Simulation summary

Formula, Case, Method, Remark, E − E(bulk P42/mnm rutile + free H2O) at 0 K [meV per cation], "Relative energy of the corresponding bulk phase (bulk rutile, P42/mnm, taken as zero) [meV per cation]"
a free-standing (210) film of 4 cation layers cut from brookite (Pbca) TiO2, "indexed on a 9.2 × 5.4 × 5.1 Å cell, with 4 H2O taken up on each face per 73 Å² cell", one-shot HSE06 on r2SCAN+rVV10 orbitals and geometries, not checked against measurements; these methods wrongly put other TiO2 phases below rutile, -62.5, -42.7